Q: What does r²SCAN's bands with HSE06's correction to the gap (with spin-orbit coupling) give for ZnKAs (P6$_3$/mmc, No. 194) (temperature: 300, doping: 20)?
A: The calculated E$_g$ with SOC (negative values indicate band overlap) is 1.08 eV.